compound & symmetry & method & remark & formation energy referenced to the R$\bar{3}$m phases of Al$_5$As$_4$Sb and Al$_5$P$_4$Sb [meV/atom] \\
\hline
Al10AsP7Sb2 & Pm & GFN1-xTB (tight binding) & doubtful: it includes the strain energy of another functional's geometry & -26.56 \\